Calculated properties

We ran r²SCAN on a Si dangling bond (backed by three Si) with added CH3 near the interface of HfO2 on Si(001) (0.6 Å into the Si from interface 1, the upper (001) face of Si against HfO2) (remark: one site in one model; the site was built around H, so may be tight; a lower structure may be missing; its depth differs with its charge; not checked against measurements) and found that its passivation reaction energy (negative if exothermic) exchanging atoms with graphite and H2 molecules (Fermi level at mid-gap of Si) is -0.94 eV and its E(products) − E(reactants) for passivation by CH₄ yielding 1/2 H₂, with εF at silicon midgap is 0.30 eV.